First-principles data

atomic I adsorbed on Si-terminated MnP-type RhSi(011) (axes b < a < c) precovered with 12.6 Si per nm², 1.58 nm² of surface per periodic cell; optB88-vdW//rev-vdW-DF2 (remark: the same calculation in rev-vdW-DF2 missed its lab check on clean surfaces; the search may have missed a lower arrangement of the layer); adsorption energy (negative if bound) -2.56 eV; change in adsorption energy from the clean surface (positive if weaker) -0.02 eV
Ta(NtBu)(NEt2)3 adsorbed on Si(100)-(2×1), with one NH2 and one H on each dimer, and every NH2 on the same side of the row, molecular adsorption, coverage 0.42 nm⁻²; HSE06-D3//r2SCAN+rVV10 (remark: not checked against measurements); adsorption energy (negative if bound) -0.95 eV
CH4 adsorbed on Rh(211) precovered with 7.5 CH3 per nm², 1.07 nm² cell; r2SCAN+rVV10//rev-vdW-DF2 (remark: the same calculation in rev-vdW-DF2 missed its lab check on clean surfaces; the slab's lower magnetic state isn't used); adsorption energy (negative if bound) -0.13 eV; change in adsorption energy from the clean surface (positive if weaker) 0.23 eV
C2H6 adsorbed on fluorinated bixbyite Y2O3(111) with 3.1 bridging F per nm², molecular adsorption, coverage 0.52 nm⁻²; rev-vdW-DF2//r2SCAN+rVV10 (remark: not checked against measurements); adsorption energy (negative if bound) -0.37 eV
HCHO adsorbed on ethylbenzene-precovered Mo(110) (1.7 PhEt/nm²), 1.75 nm² cell, PhEt: ethylbenzene; RPBE//rev-vdW-DF2 (remark: the same calculation in rev-vdW-DF2 missed its lab check on clean surfaces; the search may have missed a lower arrangement of the layer); adsorption energy (negative if bound) -1.42 eV
atomic I adsorbed on Si-terminated Mo3Si(110) precovered with 17.7 Mo per nm², 1.35 nm² cell; RPBE//rev-vdW-DF2 (remark: the same calculation in rev-vdW-DF2 missed its lab check on clean surfaces); adsorption energy (negative if bound) -3.85 eV; change in adsorption energy from the clean surface (positive if weaker) -1.83 eV
Zr(NMe2)4 adsorbed on bare GaN(10-10), coverage 0.55 per nm², intact; HSE06-D3//r2SCAN+rVV10 (remark: not checked against measurements; partly dissociated, with a bond stretched by over 18%); adsorption energy (negative if bound) -5.09 eV
Zr(NMe2)4 adsorbed on fluorinated anatase TiO2(101), with 5.2 terminal F and 5.2 bridging F per nm², molecular adsorption, coverage 0.86 nm⁻²; RPBE-D3//r2SCAN+rVV10 (remark: not checked against measurements; its spin isn't that in which it was relaxed; the gap nearly closes, so it's sensitive to the cell and method; at best metastable, as a reacted form is lower in r2SCAN+rVV10); adsorption energy (negative if bound) -1.85 eV
CH3CHCH2(ads) on (Al,Co)-terminated CoAl(110) with AlCl(ads) already present at 6.6 nm⁻², 0.91 nm² of surface per periodic cell; optB88-vdW//rev-vdW-DF2 (remark: the same calculation in rev-vdW-DF2 missed its lab check on clean surfaces); adsorption energy (negative if bound) -0.37 eV; change in adsorption energy from the clean surface (positive if weaker) 0.88 eV
CH3NC(CH3)NCH2 on B/Ru(10-15) at an B precoverage of 23.6 atoms/nm², 1.35 nm² of surface per periodic cell; rev-vdW-DF2 (remark: this method missed its lab check on clean surfaces; the surface itself rearranges; the search may have missed a lower arrangement of the layer); adsorption energy (negative if bound) -5.23 eV; change in adsorption energy from the clean surface (positive if weaker) -1.49 eV
ZnEt2 adsorbed on zinc-blende ZnS(110), with one H2S for each top Zn, a third of them split into SH and H, coverage 0.82 per nm², intact; r2SCAN+rVV10 (remark: not checked against measurements); adsorption energy (negative if bound) -0.74 eV
Ir(Me-amd)(CO)2 adsorbed on Ir(111) precovered with 5.6 NH per nm², 1.61 nm² cell, Me-amd: N,N'-dimethylacetamidinate; r2SCAN+rVV10//rev-vdW-DF2 (remark: the same calculation in rev-vdW-DF2 missed its lab check on clean surfaces; the layer has a lower arrangement that the search missed; the search may have missed a lower arrangement of the layer); adsorption energy (negative if bound) -3.13 eV
Cl2 adsorbed on aminated monoclinic HfO2 (001) with surface densities of 3.8 bridging NH2 and 3.8 bridging OH per nm², molecular adsorption, coverage 0.95 nm⁻²; ωB97M-V//r2SCAN+rVV10 (remark: not checked against measurements; the surface is metastable, as it has a lower form; at best metastable, as a reacted form is lower in r2SCAN+rVV10; a bond of the surface opens); adsorption energy (negative if bound) -0.09 eV
Zr(NEtMe)4 adsorbed on bare Ti(0001), coverage 0.64 per nm², intact; rev-vdW-DF2 (remark: the same calculation in r2SCAN+rVV10 missed its lab check; at best metastable, as a reacted form is lower in r2SCAN+rVV10); adsorption energy (negative if bound) -3.61 eV
acetylacetone (enol) adsorbed on α-quartz SiO2(0001) with 9.7 F per nm², molecular adsorption, coverage 0.70 nm⁻²; rev-vdW-DF2//r2SCAN+rVV10 (remark: not checked against measurements); adsorption energy (negative if bound) -0.33 eV
NF3 adsorbed on bare GaAs(110), coverage 0.74 per nm², intact; HSE06-D3//r2SCAN+rVV10 (remark: the same calculation in r2SCAN+rVV10 missed its lab check; at best metastable, as a reacted form is lower in r2SCAN+rVV10); adsorption energy (negative if bound) -0.19 eV
SiH2(NEt2)2 adsorbed on a free monolayer of WSe2, molecular adsorption, coverage 0.66 nm⁻²; HSE06-D3//r2SCAN+rVV10 (remark: not checked against measurements); adsorption energy (negative if bound) -1.02 eV
MoCl4_ad on the Si-terminated (112) facet of tetragonal MoSi2 in the presence of 16.9 preadsorbed silicon atoms per nm², 1.24 nm² of surface per periodic cell; optB88-vdW//rev-vdW-DF2 (remark: the same calculation in rev-vdW-DF2 missed its lab check on clean surfaces; the surface itself rearranges; the layer rearranges into a lower form than its reference; the layer has a lower arrangement that the search missed); adsorption energy (negative if bound) -2.91 eV
Si-terminated TaSi2(10-12) with 11.8 Si per nm² preadsorbed plus adsorbed atomic Cl, 1.53 nm² of surface per periodic cell; r2SCAN+rVV10//rev-vdW-DF2 (remark: the same calculation in rev-vdW-DF2 missed its lab check on clean surfaces); adsorption energy (negative if bound) -3.80 eV; change in adsorption energy from the clean surface (positive if weaker) -0.08 eV